Computed values

Tl₅AgI₄Br₂ (Amm2)
functional: r2SCAN+rVV10
electric field gradient V_zz at Ag: -3.04 ×10²¹ V/m²
Ag quadrupolar asymmetry parameter η_Q: 0.10
electric field gradient V_zz at Br: -5.86 ×10²¹ V/m²
Br quadrupolar asymmetry parameter η_Q: 0.31
magnitude of e²qQ/h at the Br site: 43.7 MHz
Br NQR frequency ν_NQR (highest line): 22.2 MHz